Simulation summary

Calculations on an Ag_i center in paratellurite (tellurium dioxide) with DD-RSH-CAM (remark: a lower state may be missing; less sure for a partly filled d or f shell; a charge may not be stable; the carriers may be the host's own; the host's gap may be too wide; this method missed its lab check) yield an E(2+/3+) - E_VBM of 0.13 eV and an E_CBM - E(2+/3+) of 4.84 eV.